Li2Sn5 (P4/mbm), r2SCAN structure by r2SCAN + Boltzmann transport with a constant mean free path (remark: this method missed its lab check; the bands' parts of the mean Hall coefficient nearly cancel, so unequal scattering could change even its sign) => apparent carrier density from the size of the mean Hall coefficient at 295 K 42.8 ×10²² cm⁻³, Hall mobility at 295 K per nm of mean free path 0.140 cm²/(V s)